Cu2HgSiTe2S2 in No. 5 | HSE06 with spin-orbit coupling | share of Rashba's pattern in the valence edge's spins in HSE06: 33 %